Calculated properties

At the GGA-PBEsol level, tetragonal U$_{3}$Si shows a density of states within about 0.2 eV of the Fermi level of 2.096 states/eV per atom and an energy relative to the Pm-3m structure of -31.49 meV/atom.

At the SCAN level, WTi2Si2C5 in R3m shows a density of states within about 0.2 eV of the Fermi level of 0.325 states/eV per atom.

At the r2SCAN+D3(BJ) level, tetragonal NbSiSe in P4/nmm, no. 129 shows a density of states within about 0.2 eV of the Fermi level of 0.394 states/eV per atom.

According to GGA-PBEsol, HfZr4N4 in I4/m has a density of states within about 0.2 eV of the Fermi level of 0.443 states/eV per atom.

According to MS0, tetragonal Hf$_{4}$MgN$_{5}$ in I4/m, no. 87 (-0.75% uniaxial strain along [001]) has a density of states within about 0.2 eV of the Fermi level of 0.197 states/eV per atom.

According to DFT-LDA, trigonal Cu$_{2}$Pd$_{3}$Mg in P-3m1, no. 164 (+3% biaxial strain in the (10-10) plane) (remark: doubtful: the k-mesh, or the interpolation on it, may be too coarse) has a density of states within about 0.2 eV of the Fermi level of 0.219 states/eV per atom.

At the PBEsol+SOC level, cubic Ir$_{2}$FeIn in Fm-3m, no. 225 shows a density of states within about 0.2 eV of the Fermi level of 0.923 states/eV per atom, a largest spin moment on one atom of 3.134 μB and a largest orbital moment on one atom, in size of 0.069 μB.

At the SCAN+rVV10 level, hexagonal FeTiSi in P6$_{3}$/mmc, no. 194 shows a density of states within about 0.2 eV of the Fermi level of 0.753 states/eV per atom.

According to r²SCAN, tetragonal Zn$_{2}$Nb$_{3}$ in I4/mmm, no. 139 has a density of states within about 0.2 eV of the Fermi level of 0.758 states/eV per atom.

At the MS-PBEl level, monoclinic TaTe$_{2}$ in C2/m, no. 12 shows a density of states within about 0.2 eV of the Fermi level of 0.371 states/eV per atom.

According to r²SCAN, tetragonal Al$_{2}$PdF$_{5}$ in P4/mmm, no. 123 (on the lattice of PdTl2F5) has a density of states within about 0.2 eV of the Fermi level of 0.066 states/eV per atom.

According to HSE, tetragonal AgSr$_{5}$ in P4/mmm, no. 123 has a density of states within about 0.2 eV of the Fermi level of 0.925 states/eV per atom, a shear modulus (Hill average) of 5.18 GPa, a Young's modulus (Hill average) of 13.79 GPa, an elastic constant C11 of 28.99 GPa, an elastic constant C12 of 3.48 GPa and an elastic constant C13 of 10.28 GPa.